First-principles data

gas-phase reaction LaCp2(nPr) → LaCp2 + nPr | a collision-limit estimate on ωB97M-V//PBE0-D3(BJ) (remark: not checked against measurements) | upper-limit estimate of log10(k∞ / s⁻¹) at T = 200 °C: -9.6 | upper-limit estimate of log10(k∞ / s⁻¹) at T = 300 °C: -4.4 | upper-limit estimate of log10(k∞ / s⁻¹) at T = 400 °C: -0.7
the gas-phase abstraction Al(CH3)2Cl + NH2 → Al(CH2)(CH3)Cl + NH3 | ωB97X-D3(BJ) | Al Hirshfeld charge (first product): 0.55 e | r_N–H (new bond in product 2): 1.01 Å | Mayer bond order of the second product's new nitrogen–hydrogen bond: 1.00 | q(N) (Hirshfeld, second product): -0.33 e
boron nitride (No. 186), wurtzite structure, in shear on (0001) along [1-100], other stresses relaxed | PBEsol | τ_true(γ = 21%): 60.3 GPa | τ_true(γ = 24.5%): 66.4 GPa
transition state for conversion of MoOCl3 and HCOOH into MoO(HCOO)Cl2 and HCl by homogeneous vapor-phase protonolysis, doublet path | ωB97X-D3(BJ) | r(Mo–Cl) for the bond being broken: 2.60 Å | MBO of the breaking Mo–Cl bond: 0.47 | r(H–O) for the bond being broken: 1.59 Å | MBO of the breaking H–O bond: 0.12 | r(Mo–O) for the bond being formed: 2.07 Å | MBO of the forming Mo–O bond: 0.75
CH3CH2O adsorbed on Cl-precovered Ir(111) with 7.8 Cl atoms per nm², 1.03 nm² cell | r2SCAN+rVV10//rev-vdW-DF2 (remark: the same calculation in rev-vdW-DF2 missed its lab check on clean surfaces; the layer rearranges into a higher form than its reference, and a lower one may exist; the search may have missed a lower arrangement of the layer) | formation energy referenced to gas-phase CH4, H2O and H2: 2.24 eV | ΔE_ads relative to the clean surface (positive = weaker adsorption): 0.76 eV
zinc-blende CdTe (F-43m), Ag on Cd's site next to Na on Cd's site, charge 0, Cs symmetry, local vibrational mode: the 4th highest of 4 found about its light atoms, mostly of atoms other than the defect's Na | r2SCAN (remark: may lie within the host's longitudinal optical band) | kinetic energy fraction of the mode localized on a Te atom near the defect: 0.28 | fraction of the mode's kinetic energy on one Ag atom 3.18 Å from the defect Na atom: 0.16 | kinetic energy fraction of the mode localized on a Cd atom near the defect: 0.09 | fraction of the mode's kinetic energy localized on the defect's Na atom: 0.04 | squared amplitude of the normalized mass-weighted eigenvector on a Te atom 3.40 Å from the defect Na: 0.03 | squared amplitude of the normalized mass-weighted eigenvector on a Te atom 3.41 Å from the defect Na: 0.03
RuSi (Pm-3m), Na migration by the interstitial mechanism | r2SCAN | Bader charge on Na at the saddle point: 0.66 e | μ(Na) at the transition state: 0 Bohr magnetons | relaxation volume ΔV_rel at the transition state: 28.2 Å³ | shortest Na-Si interatomic distance at the saddle point: 2.27 Å | shortest Na-Ru interatomic distance at the saddle point: 2.33 Å
loss of one H atom from adsorbed CH3N(CH3)CH2CH2NCH3 to the surface, forming CH3N(CH3)CH2CHNCH3* and H*, on Al-terminated NiAl(100) | r2SCAN+rVV10//rev-vdW-DF2 (remark: the same calculation in rev-vdW-DF2 missed its lab check) | barrier height from the adsorbed reactant to the transition state: 0.95 eV